Calculated properties

PbZnSe2 (space group P3m1, trigonal) by RPBE => ΔH_f -0.52 eV atom⁻¹
Hf2Zr2CN2 (space group R3m, rhombohedral) by PBEsol => ΔH_f -1.40 eV atom⁻¹
AuLi5Cl6 (space group R3, rhombohedral) by PBEsol+D3 (remark: doubtful: it includes the strain energy of another functional's geometry) => ΔH_f -1.57 eV atom⁻¹
Mg3MnO4 (space group C2/m) by PBEsol => ΔH_f -2.37 eV atom⁻¹